| Crystal | Symmetry | Case | Functional | Remark | Result |
|---|---|---|---|---|---|
| SiC | P63mc | recoiling C atom, 4H polytype, on one of the polytype's inequivalent sites, bonded to 4 Si, 192-atom cell at 0 K, kicked about 3° off [000-1], 3° from pointing at a bonded neighbour, on a line that passes 0.1 Å from the Si atom 1.9 Å ahead | r2SCAN molecular dynamics | not checked against measurements | displacement threshold energy E$_d$ for creating a stable defect of any kind 93.0 eV; displacement threshold T$_d$ for generating any Frenkel pair 93.0 eV |
| zircon-type ZrSiO$_4$ | - | La atom occupying a Zr lattice site complexed with an Y atom occupying a Zr lattice site, net charge 0, spin quantum number 1, approx. C1 local symmetry | DD-PBE0 on HSE06 geometries | the defect's images may have set the spin's place | N↑ − N↓ summed over all La atoms 0.01 electrons; N↑ − N↓ summed over all O atoms 2.05 electrons; N↑ − N↓ summed over all Si atoms -0.03 electrons; N↑ − N↓ summed over all Y atoms 0.00 electrons; N↑ − N↓ summed over all Zr atoms -0.03 electrons |
| clean CoO(100) slab | - | reaction CoCl2(CO)2* + 2 H* (on O) → Co vacancy holding 2 H + CoCl2(CO)2(g) at a top Co atom (originally bonded to 5 O), surface area of 1.42 nm² per cell | RPBE//r2SCAN+rVV10 | not checked against measurements; a state is an ion pair, not a neutral adsorbed molecule; a state may be metastable; a structure isn't fully relaxed; another spin state is close in energy; its electronic state is in doubt | desorption energy of the etching product 1.68 eV |
| Ni(CH$_2$CHCH$_2$)$_2$* on Cl-precovered Ni-terminated δ-Ni$_2$Si(100) (cell axes ordered b < a < c, 5.7 Cl per nm²) | - | in-plane cell area 1.05 nm² | rev-vdW-DF2 | - | Bader charge on the adsorbate (net) 0.03 e; adsorption-induced work function change -1.04 eV; top harmonic vibrational frequency of the adsorbed species 3133 cm-1 |
| amorphous InZnO_x (In/Zn = 1/5) | - | Zn atom (bonded to 3 O at 1.86 to 1.94 Å), pristine structure from quench run 4 | LAK on r2SCAN geometries | such values missed their lab check; a learned potential made the glass | electric quadrupole interaction constant C_Q(⁶⁷Zn) 53.2 MHz |
| amorphous In-Zn oxide (In:Zn = 1:1) | - | O atom (bonded to 1 In and 3 Zn at 2.02 to 2.23 Å), defect-free, quenched sample 6 | LAK on r2SCAN geometries | such values missed their lab check; a learned potential made the glass | nuclear quadrupole coupling constant C_Q of ¹⁷O 3.02 MHz |
| pristine GaAs (110) facet | - | Co atom (bonded to 7 C, and to Ga of the surface) of intact adsorbed CoCp(CO)2, surface concentration Γ = 0.74 nm⁻² | r2SCAN+rVV10 | - | minimum Co–C bond length 1.73 Å; longest Co–C bond length 2.10 Å; length of the Co-Ga bond to the substrate 2.84 Å; vertical distance above the highest heavy atom of the adsorbate-free surface 2.5 Å |
| a Ge vacancy near the interface of SiO2 on Ge(001) | - | 2.0 Å into the Ge from interface 1, at a site bonded to 4 Ge | HSE06 | one site in one model; one charge is only metastable; not converged with the cell's size; this method missed its lab check | E(-3/-4) − E$_V$, with E$_V$ of amorphous SiO$_2$ 4.55 eV; (-3/-4) charge transition level below the CBM of amorphous SiO$_2$ 2.92 eV |
| the reaction Ti(N(CH3)2)3(Cp)* + H* → Ti(N(CH3)2)2(Cp)* + HN(CH3)2* on Si/Ti-terminated C54-TiSi2(131) (axes a < b < c) | - | - | RPBE//rev-vdW-DF2 | this method puts whole depositions too far uphill; an adsorbate's ring lies on the surface, and has nearly left its metal | energy change of the surface reaction, each species adsorbed on its own -2.32 eV |
| Pd substituting for Al at the (112)[1-10] symmetric tilt grain boundary in θ-CuAl2 | - | one solute atom per 0.83 nm² | PBEsol | not checked against measurements | ΔE$_{seg}$ for the lowest-energy segregation site, bulk CuAl$_2$ substitutional reference (negative = attractive) -0.81 eV |
| amorphous GaZnO_x (Ga/Zn = 5/1) | - | Ga atom (neighbours O at 1.83, 1.88, 1.89 and 1.91 Å; nearest metal Ga at 3.00 Å; 2.52 Å from the defect) at an O vacancy (charge +2; the missing O was bonded to 3 Ga; nearest metals Ga at 2.2 Å, Ga at 2.5 Å, Ga at 2.6 Å, Ga at 3.1 Å and Zn at 3.1 Å) | HSE06 ΔSCF on r2SCAN geometries | not checked against measurements; a learned potential made the glass; without the cell's charged background, about 0.2 eV higher per unit of positive charge | E$_B$(Ga 2p) − ⟨E$_B$(Ga 2p, defect-free film)⟩ 0.71 eV |
| F-covered Ag(111) at a coverage of 6.9 F atoms/nm², starting from the clean surface | - | surface area of 0.86 nm² per cell | r2SCAN+rVV10 | from a provisional projection | ⟨ICOHP⟩ of the F–Ag bonds of an fcc-site F adatom bonded to 3 Ag -0.90 eV; average F-Ag bond order (ICOBI) for added F at an fcc hollow site bonded to 3 Ag 0.12 |